DFT results

When an O atom (bonded to 1 In, 2 Ga and 1 Zn; 2.75 Å from the defect) at interstitial H (charge -1; as H on metal; nearest metals Ga at 1.7 Å, Zn at 1.7 Å, Ga at 3.0 Å, In at 3.3 Å and Ga at 3.4 Å) in InGaZnO4 (amorphous) is calculated with LAK on r²SCAN geometries (remark: such values missed their lab check; a learned potential made the glass; the structure isn't a minimum in HSE06; usually not the lowest form at this charge), the ¹⁷O quadrupole coupling C_Q (eQV_zz/h) is -2.95 MHz.